HSE06 (relaxed in HSE06) predicts that the fluorine-on-oxygen substitutional defect in amorphous indium-gallium-zinc oxide (In:Ga:Zn molar ratio of 10:1:1) (at an O site originally bonded to Zn at 2.03 Å, In at 2.13 Å, In at 2.16 Å, In at 2.37 Å) (remark: a learned potential made the glass; not checked against measurements; one site in one model; includes a lasting rearrangement of the glass) has a Fermi level, counted upwards from the conduction band minimum, at which the ion takes two electrons and parts into a neutral O vacancy and a distant ion (charge +1) of 0.61 eV. DFT-HSE06 predicts that the fluorine-on-oxygen substitutional defect in amorphous indium-gallium-zinc oxide (In:Ga:Zn molar ratio of 5:1:6) (at an O site originally bonded to Zn at 1.90 Å, Zn at 1.93 Å, In at 2.09 Å) (remark: a learned potential made the glass; not checked against measurements; one site in one model; includes a lasting rearrangement of the glass) has a Fermi level, counted upwards from the conduction band minimum, at which the ion takes two electrons and parts into a neutral O vacancy and a distant ion (charge +1) of 0.82 eV.